Calculated properties

| compound | space group | method | calculated VBM–CBM gap [eV] |
|---|---|---|---|
| NaCaCrVO4 | P2/m | hybrid DFT (HSE06) | 2.24 |